Computed values

rev-vdW-DF2 run on solid Nb(NtBu)(NMe2)3, molecular crystal, R-3, Z = 2 (primitive cell), ordered model of the disordered structure (remark: this method missed its lab check on differences between like compounds; melting and decomposition are ignored; this method overstates metal-organics' vapor pressures, on average over tenfold; this functional's sublimation energies depend on the pseudopotentials) finished: vapour pressure at 25 °C expressed as log₁₀(p/Pa) = -0.6, vapour pressure at 75 °C expressed as log₁₀(p/Pa) = 1.8, vapour pressure at 125 °C expressed as log₁₀(p/Pa) = 3.6, sublimation temperature at 1 Torr vapor pressure = 355 K
PBE0-D3(BJ) run on gas-phase reaction Se(NHMe)2 → Se(NHMe) + NHMe finished: Se-N bond distance to the departing ligand in the reactant complex = 1.832 angstrom, Σ(Wiberg-Mayer bond orders) to the leaving ligand = 0.95, k_rel (relaxed force constant) of the bond undergoing dissociation = 270 N/m, sum of Bader atomic charges over the leaving ligand in the reactant = -0.37 e, electronic dissociation energy to unrelaxed fragments = 228 kJ/mol
LAK on r2SCAN geometries run on amorphous oxide with a metal composition of In:Ga:Zn = 3:1:2, In atom (bonded to 6 O at 2.10 to 2.30 Å), pristine, quenched model 7 (remark: such values missed their lab check, which had only other elements; a learned potential made the glass) finished: C_Q (e²qQ/h) of ¹¹⁵In = 158 MHz
HSE run on N_O in amorphous In-Ga-Zn-O (In:Ga:Zn = 1:3:2), O site with Ga–O = 1.89 Å and Zn–O = 1.99, 1.99, 2.00 Å before defect formation (remark: a learned potential made the glass; not checked against measurements, and a related check on crystals missed; a single hole may be bound too weakly; one site in one model) finished: donor ionization energy (+1/0) = 0.65 eV, (0/-1) acceptor level below the conduction band = 1.22 eV, (+1/0) donor level above the valence band = 2.07 eV, acceptor ionization energy (0/-1) = 1.51 eV
r²SCAN run on B at the (11-22)[1-100] symmetric tilt grain boundary in hcp Ru, solute coverage 1.06 atoms/nm² (remark: this method missed its lab check) finished: segregation energy at the most stable site, relative to the most stable site in bulk Ru (negative = bound) = -1.52 eV
HSE06 at r2SCAN's lattice run on zinc-blende GaP [F-43m], N on P's site, charge 0, Td symmetry finished: ⟨d(N–Ga)⟩ (defect N, 4 neighbors, 64-site cell, 1 k-point) = 2.061 angstrom
LDA on r2SCAN+rVV10 geometries run on slab model of the tetragonal HfO2 (001) surface (P42/nmc, free-standing, 8 cation layers), indices for (a, b, c) = (3.6, 3.6, 5.2) Å, 2 H2O(ads) per 25 Å² on each side (remark: not checked against measurements) finished: E(parent bulk) − E(monoclinic P21/c bulk) = 114.6 meV per cation
RPBE at r2SCAN's lattice run on α-quartz silica [P3_221], (C(Si)–K(i)) defect complex, charge state 0, C1 symmetry finished: minimum C-O bond distance at the defect site = 1.331 angstrom